C14H10 (space group P21) (at 2 GPa) was studied in non-SCC DFTB+LJ (tight binding), where its calculated VBM–CBM gap equals 3.32 eV.
Within HSE, WInO4 (space group Cmmm) (+2% uniaxial strain along [010], other dimensions held) is found to have a calculated VBM–CBM gap of 0.00 eV.